DFT results

Task: estimate the HSE06 on r²SCAN+rVV10 geometries result for the polar Pca2₁ phase of HfO2 with 6.25 cat.% Ca and compensating vacancies on 3.12% of O sites (+2% biaxially strained (001) film, disorder represented by a single Hf30Ca2O62 SQS, concerted polarization flip, polar and spacer layers exchanging roles) (remark: not checked against measurements).
Answer: energy barrier for polarization reversal 29.5 meV per formula unit

Q: What does DFT-LDA give for Si-doped polar orthorhombic Hf0.75Zr0.25O2 (Pca2₁) with Si on 6.25% of cation sites (stress-free, one Hf23Zr7Si2O64 SQS, monodomain, 1 = long axis, 3 = polarization direction with fluorite as the nonpolar reference) (remark: not checked against measurements; uncertain, as one strain is very soft)?
A: The piezoelectric strain coefficient d33 is -3.2 pm/V, the piezoelectric strain coefficient d31 is -4.1 pm/V, the piezoelectric strain coefficient d32 is -1.6 pm/V, the piezoelectric strain coefficient d15 is -7.5 pm/V and the piezoelectric strain coefficient d24 is 13.5 pm/V.

Task: estimate the HSE06 hybrid DFT result for O vacancy near the amorphous HfO2/amorphous SiO2 interface (model 2) (1.0 Å into the amorphous HfO2 from interface 1, total charge 0, reaction: the O vacancy + H2 → 2 H on its cations) (remark: one path at one site in one model; the H2 is bound to the site; not checked against measurements).
Answer: forward barrier height 0.07 eV, reverse barrier 1.33 eV and total-energy change from initial to final state -1.27 eV

Task: estimate the harmonic transition-state theory on rev-vdW-DF2 result for the reaction SiCl4* → SiCl3* + Cl* on Si-terminated tetragonal MoSi2(112) precovered with 3.6 (Cp) per nm² (A = 1.65 nm²) (remark: this method missed its lab check on clean surfaces' barriers; the barrier may be too high, as the path starts above the reactants' lowest state; the layer rearranges into a higher form than its reference, and a lower one may exist; the search may have missed a lower arrangement of the layer; the saddle is mainly another motion than the bond's breaking; may be too fast, as any rise to the separated fragments isn't counted).
Answer: 200 °C forward rate constant, log10(k/s⁻¹) -17.1, 300 °C forward rate constant, log10(k/s⁻¹) -12.1, 400 °C forward rate constant, log10(k/s⁻¹) -8.5 and decadic logarithm of the reactive sticking coefficient at 300 °C in the absence of blocking by the layer -24.9

Q: What does DD-r²SCAN give for C-site F in beta-carborundum (spin-polarized, total moment 1 μB at charge state +2 and 0 μB at charge state +1)?
A: The (2+/1+) thermodynamic transition level above the valence band edge is 1.33 eV and the (2+/1+) thermodynamic transition level below the conduction band edge is 1.27 eV.

Q: What does RPBE//rev-vdW-DF2 give for the reaction SiH4* + Cl* → SiH3* + HCl* on Ru/Si-terminated CsCl-type RuSi(110) precovered with 7.2 Cl per nm² (A = 0.97 nm²) (remark: not checked against measurements; the surface itself rearranges; the layer rearranges into a higher form than its reference, and a lower one may exist; an adsorbed state may be short-lived)?
A: The energy of reaction with all species adsorbed separately is -0.21 eV.

Q: What does HSE06 ΔSCF give for an O atom (bonded to 2 Si at 1.60 to 1.62 Å with an angle of 131°; 2.3 Å from the defect's centre; 3.8 Å into the amorphous SiO2 from the interface) at an O vacancy with added 2 F (charge 0; 5.3 Å into the amorphous SiO2 from the interface) in a stack of a-SiO2/a-InGaZnO4 stack (model 2) (remark: atoms' shifts narrowly missed their lab check; one small model of the interface; includes this model's interface dipole)?
A: The ΔEB(O 1s) referenced to the average line position inside the a-InGaZnO4 layer without the defect is 2.15 eV.

Q: What does r²SCAN ΔSCF give for a complex of interstitial H and La-site Hf in hexagonal lanthanum sesquioxide (charge 0, on the O site with 4 La at 2.37 to 2.45 Å, atom: Hf with 6 O at 2.09 to 2.18 Å, part of the defect) (remark: such values missed their lab check, which had only other elements; the frozen core may make Hf's shifts 10 to 20% too large)?
A: The Hf 4f BE shift referenced to the hafnium-on-lanthanum defect with charge +1 is -0.12 eV, the initial-state contribution to the Hf 4f core-level shift relative to substitutional Hf on the La site in charge state +1 is -0.12 eV and the final-state component of the Hf 4f CLS (vs. Hf_La with q = +1) is 0.00 eV.

Task: estimate the r²SCAN+rVV10//rev-vdW-DF2 result for the dissociation of Co(CH2CHCH2)(CO)3* into Co(CO)3* and CH2CHCH2* on the Si-terminated CoSi2(111) slab precovered by CH3 at 5.4 per nm² (A = 1.49 nm²) (remark: the same calculation in rev-vdW-DF2 missed its lab check on clean surfaces' barriers; the surface itself rearranges; the barrier may be far too high, as the path may not begin at the reactant's lowest pose; a lower path may have been missed).
Answer: activation energy from the adsorbed reactant 2.12 eV

Task: estimate the r²SCAN ΔSCF on r²SCAN+rVV10 geometries result for an I atom (bonded to Ti, and to Ti of the surface; one of 4 alike) of intact adsorbed TiI4 on clean (001)-oriented C54 TiSi2 surface (at a coverage of 0.64/nm²) (remark: not checked against measurements; the thin slab distorts; the surface is metastable, as it has a lower form; partly dissociated, with a bond stretched by over 18%).
Answer: core-level I 3d5/2 binding-energy shift (relative to I bonded to Ti in gaseous titanium tetraiodide, after adding the adsorbate-free surface's work function) -2.83 eV, initial-state part of the I 3d5/2 shift (relative to I bonded to Ti in gaseous titanium tetraiodide, after adding the adsorbate-free surface's work function) -0.84 eV and final-state (screening) part of the I 3d5/2 shift (relative to I bonded to Ti in gaseous titanium tetraiodide, after adding the adsorbate-free surface's work function) -1.99 eV

Q: What does DFT-LDA give for zinc- and hafnium-codoped wurtzite AlN, with 8.33% and 8.33% of cation sites occupied, respectively ((0001) film, +1% biaxial strain, Al40Zn4Hf4N48 SQS cell, homogeneous polarization switching via the h-BN-like structure) (remark: the same calculation in r2SCAN+rVV10 missed its lab check; real films switch at far lower fields)?
A: The Ec,int from the path's maximum slope, forward direction is 24.9 MV/cm and the ideal coercive field from the steepest point of the switching energy profile, backward is 25.0 MV/cm.

Q: What does DD-PBE0 on HSE06 geometries give for In-site Co in bixbyite diindium trioxide [Ia-3] (charge -1, spin 3/2, on the In site with 6 O at a mean 2.19 Å, about C2 symmetry, nucleus: In with 6 O at 2.15 to 2.21 Å, 3.33 Å from the atom with the most spin, mean of 2 alike)?
A: The quadrupolar coupling constant CQ of ¹¹⁵In is 149 MHz and the spin-up minus spin-down electron count in the atom's Voronoi cell is 0.000 electrons.

Task: estimate the PBEsol on HSE06 geometries result for Zn-site Bi in zincite (zinc monoxide) (charge +2, spin 1/2, about C3v symmetry, nucleus: O with 3 Zn at 2.05 to 2.08 Å and 1 Bi at 2.10 Å, with the most spin, mean of 3 alike) (remark: another electronic state than HSE06's; not a gapped ground state in this method).
Answer: isotropic hyperfine parameter a for ¹⁷O -21.7 MHz, electron–nuclear dipolar coupling constant T for ¹⁷O (A∥ = A_iso + 2T) -11.7 MHz, oxygen-17 quadrupole coupling constant (QCC) -2.61 MHz and spin-up minus spin-down electron count in the atom's Voronoi cell 0.074 electrons

Task: estimate the rev-vdW-DF2 result for COOH on Mo(321) with 7.2 preadsorbed Cl atoms per nm² (A = 1.11 nm²).
Answer: smallest bond length between O of the adsorbate and Mo of the surface 2.15 Å, smallest bond length between C of the adsorbate and Mo of the surface 2.14 Å, r_max(O–C), adsorbate-internal bonds 1.34 Å and adsorbate O–H bond length 0.99 Å

Q: What does r²SCAN+rVV10 on r²SCAN geometries give for an additional Zn atom in BPSG containing three B and two P atoms for every 14 Si atoms (EF = Eg/2 above the VBM) (remark: not checked against measurements; the glass is a bond-switching model; no lower charge was tried)?
A: The q of the most stable charge state is 0.00 e.

Q: What does transition-state theory on r²SCAN+rVV10 with RPBE's prefactor give for an individual Mo adatom at the Co(0001) B-step with triangular microfacets (remark: this method missed its lab check on barriers; the prefactor is assumed, and may be tenfold off)?
A: The step-edge exchange rate per path for adatom descent at 25 °C is 7.3e+10 s⁻¹ and the step-edge exchange rate per path for adatom descent at 100 °C is 1.5e+11 s⁻¹.